Computed values

Crystal  Symmetry  Case  Theory  Remark  Result
amorphous In-Ga-Zn oxide (In:Ga:Zn = 1:3:2)  -  O atom (neighbours Ga at 1.83 Å (which has 4 O), Ga at 1.87 Å (4 O), In at 2.30 Å (6 O)), defect-free, quenched sample 3, 1 eV broadening, energy scale calibrated to ZnO's measured peak  r2SCAN with a full core hole  not checked against measurements; a learned potential made the glass  O K-edge σ_abs at peak 1 of 3 1.05 Mb; oxygen K-edge photoabsorption cross section at peak 2 of 3 1.13 Mb; σ_peak (O K-edge XAS, peak 3 of 3) 0.64 Mb
SiMe3(NHSiMe3) adsorbed on bare RuO2(110)  -  not dissociated, surface concentration 0.85E14 cm-2  r2SCAN+rVV10  the slab's magnetism is unchecked; the slab's magnetism is probably much exaggerated  largest change in C-H bond length on adsorption 0.015 Å
reduced-density amorphous InGaZnO4 (ρ = 5.24 g cm⁻³)  -  O atom (bonded to 1 In and 2 Ga; 2.69 Å from the defect) at an O vacancy (charge 0; the missing O was bonded to 2 Ga and 1 Zn; nearest metals Ga at 1.6 Å, Ga at 1.7 Å, Zn at 2.6 Å, Ga at 3.3 Å and Zn at 3.5 Å)  r2SCAN  such values missed their lab check; a learned potential made the glass  ¹⁷O NMR quadrupolar coupling parameter C_Q 5.96 MHz; electric field gradient asymmetry parameter 0.36
R-type H-MoTe2 homobilayer with AbA BcB registry  -  registry given bottom first, anions in caps  HSE06-D3(BJ) on r2SCAN+rVV10 geometries  not checked against measurements  potential step ΔV (upper minus lower vacuum) -51.1 mV
polar Pca2₁ phase of HfO2 with 6.25 cat.% Sc and compensating vacancies on 1.56% of O sites  -  ε_biax = -1%, (001) film, one Hf30Sc2O63 SQS, monodomain, axes: 1 long, 3 along P (P = 0 in fluorite)  r2SCAN  not checked against measurements  piezoelectric modulus d33,f of a laterally clamped film along the surface normal -1.96 pm/V
SiH3N(CH3)2* dissociation to SiH2N(CH3)2* + H* on Si-terminated RhSi(011), a MnP-type structure indexed with b < a < c  -  -  r2SCAN+rVV10//rev-vdW-DF2  the same calculation in rev-vdW-DF2 missed its lab check; it probably has a faster way to split  energy barrier for the surface reaction from the adsorbed initial state 0.07 eV; transition-state level on the energy profile, with the gas-phase reactant as zero -1.92 eV
diamond cubic Si  Fd-3m  B on Si's site next to Zn on Si's site, charge -1, atom: Zn with 3 Si at 2.33 Å and 1 B at 2.98 Å, part of the defect  HSE06 ΔSCF on r2SCAN geometries  such values missed their lab check, which had only other elements; one k-point can split like atoms by about 0.3 eV  Zn 2p binding energy minus that of zinc substituting for silicon in charge state -2 0.93 eV
In-Ga-Zn oxide (amorphous, 2:1:2 metal atomic ratio)  -  In atom (neighbours O at 2.12, 2.16, 2.18, 2.19, 2.20 and 2.24 Å; nearest metal In at 3.14 Å; 5.31 Å from the defect) at an O vacancy (charge +1; the missing O was bonded to 1 In and 3 Zn; nearest metals In at 2.2 Å, Zn at 2.2 Å, Zn at 2.3 Å, Zn at 2.5 Å and Zn at 3.7 Å)  r2SCAN  a learned potential made the glass; it may ionize in a larger cell; this form is never the stable one in HSE06  s-channel spin population in the atom's projector augmented-wave sphere 0.003 electrons; p-projected spin density integrated over the atomic PAW sphere 0.000 electrons; atomic d spin population ρd within the PAW radius 0.000 electrons
C adatom on the Al-terminated (110) surface of Al3Ta  -  -  rev-vdW-DF2  this method missed its lab check  E_form using CH4 gas and H2 gas as references 2.57 eV
wurtzite-type AlN with boron substituted on 12.5% and gadolinium on 12.5% of the cation sites  -  σ = 0, single SQS configuration, Al36B6Gd6N48  HSE06  -  piezoelectrically stiffened longitudinal sound velocity along the c axis 8.61 km/s
gaseous GeH2(vinyl)⁻  -  singlet, anion of: dihydrido(vinyl)germanium  ωB97X-D3(BJ)  -  charge on the Ge atom from Hirshfeld population analysis (HPA) -0.30 e; Hirshfeld charge q per single-atom H ligand on the central Ge -0.15 e; Hirshfeld (stockholder) charge on the ethenyl ligand -0.39 e
gas-phase reaction HN(CH3)2 + cyclo[OSiH2OSiH2OSiH2OSiH2] → CH3N(CH3)SiH2OSiH2OSiH2OSiH2OH  -  second reactant: a molecular model of a siloxane ring of four Si; surface modeled: silica  ωB97X-D3(BJ)  -  ΔS‡(298 K, 1 bar) relative to separated reactants on the singlet surface -192.1 J/(mol K); zero-point vibrational energy contribution to the enthalpy of activation from separated reactants along the singlet path 4.9 kJ mol⁻¹